DFT results

| crystal | space group | theory | mass-specific isochoric heat capacity at 298 K [kJ/(kg K)] |
|---|---|---|---|
| Cd2SiO4 | Fddd | r2SCAN meta-GGA | 0.408 |
| monoclinic ZnVO₅P | C2/c | r²SCAN+U | 0.598 |
| hexagonal sodium calcium aluminum phosphide (Na₃Ca₃AlP₄) | P6₃mc | r2SCAN meta-GGA | 0.739 |
| delafossite GaCuO₂ | - | r2SCAN meta-GGA | 0.464 |
| triclinic yttrium zirconium oxide (Y₄Zr₃O₁₂) | P1 | r2SCAN meta-GGA | 0.452 |
| cubic perovskite MgKH₃ | - | r2SCAN meta-GGA | 1.05 |
| triclinic barium dysprosium iron oxide (BaDyFe₄O₇) | P1 | r²SCAN+U | 0.421 |
| LaAgO3 | Pbcm | r2SCAN meta-GGA | 0.345 |
| monoclinic BiSbTe₃ | P2₁/m | r²SCAN+rVV10 | 0.172 |
| monoclinic yttrium molybdenum nitride (YMoN₃) | C2/c | r2SCAN meta-GGA | 0.403 |
| rhombohedral Sr₃ScB₃O₉ | R-3 | r2SCAN meta-GGA | 0.557 |
| monoclinic indium gallium nitride (InGa₂N₃) | Cc | r2SCAN meta-GGA | 0.368 |
| thortveitite-type In₂Si₂O₇ | - | r2SCAN meta-GGA | 0.466 |
| tetragonal strontium magnesium bismuth fluoride (SrMgBiF) | P4/nmm | r²SCAN+rVV10 | 0.277 |
| 3R-RhAgO₂ | - | r2SCAN meta-GGA | 0.315 |
| triclinic manganese tantalum oxide (MnTaO₄) | P-1 | r²SCAN+U | 0.371 |
| tetragonal magnesium mercury tin phosphide (MgHgSn₂P₄) | I-4 | r²SCAN+rVV10 | 0.305 |
| RbCdPO4 | P21/m | r2SCAN meta-GGA | 0.437 |
| trigonal SnSrTeO₆ | P312 | r2SCAN meta-GGA | 0.388 |
| YCuF5 | C2/c | r2SCAN meta-GGA | 0.607 |
| rhombohedral CaVC₂O₆ | R-3 | r²SCAN+U | 0.734 |
| monoclinic lithium magnesium aluminum hydride (LiMgAl₃H₁₂) | P2₁/c | r2SCAN meta-GGA | 1.70 |
| monoclinic Bi₂Ba₂O₂S₃ | C2/m | r²SCAN+rVV10 | 0.251 |
| monoclinic Sr₃B₂Se₆ | C2/c | r²SCAN+rVV10 | 0.320 |
| monoclinic MnN₄H₈Cl₂ | C2/m | r²SCAN+rVV10 | 0.914 |
| orthorhombic chromium oxide (CrO) | Cccm | r²SCAN+U | 0.563 |
| tetragonal magnesium iron aluminum oxide (MgFeAlO₄) | P4₁22 | r²SCAN+U | 0.722 |
| SrMg2CrN4 | Pmn21 | r2SCAN meta-GGA | 0.593 |
| monoclinic MgV₂O₁₀P₂ | C2/m | r²SCAN+U | 0.695 |
| cubic CsCdCl3 | Pm-3m | r²SCAN+rVV10 | 0.343 |
| tetragonal SrK₂P₄O₁₂ | I-4 | r2SCAN meta-GGA | 0.654 |
| Ca5Te4S | Immm | r²SCAN+rVV10 | 0.322 |